We ran DFT-r2SCAN on Ni$_{3}$Pt$_{4}$Zn (space group I4/mmm) and found that its ΔE$_{f}$ is -0.25 eV/atom.
We ran DFT-r2SCAN on Mn$_{13}$Si$_{2}$ (space group P$\bar{1}$) and found that its ΔE$_{f}$ is -0.07 eV/atom.
We ran r2SCAN+rVV10 on Ca$_{2}$GdRuO$_{6}$ (space group C2/m) and found that its ΔE$_{f}$ is -2.71 eV/atom.
We ran r2SCAN+rVV10 on ScInTe$_{3}$ (space group R3m) and found that its ΔE$_{f}$ is -0.70 eV/atom.
When Zr$_{8}$V$_{15}$O$_{52}$(AsO$_{4}$) (space group R3) is calculated with DFT-r2SCAN, the ΔE$_{f}$ is -2.84 eV/atom.
When Cu2ZnSiTeSe3 (space group Cm) is calculated with DFT-r2SCAN, the ΔE$_{f}$ is -0.41 eV/atom.
We ran r2SCAN+U on Na2Mn2Si2O7 (space group P21/c) and found that its ΔE$_{f}$ is -2.58 eV/atom.
When Sr$_{3}$Hf$_{2}$O$_{7}$ (space group Ccce) is calculated with r2SCAN+rVV10, the ΔE$_{f}$ is -3.59 eV/atom.